Simulation summary

Crystal, Symmetry, System, Method, Vacuum work function [eV]
Sc2SiSe, R-3m, "(10-10) surface, 10.9 Å film", HSE, 3.69